With r²SCAN, we obtain for Sc2P3N7 (P-421m) a C11 of 421 GPa, a C12 of 157 GPa, a C13 of 67.0 GPa, a C33 of 364 GPa, a C44 of 77.9 GPa and a C66 of 169 GPa.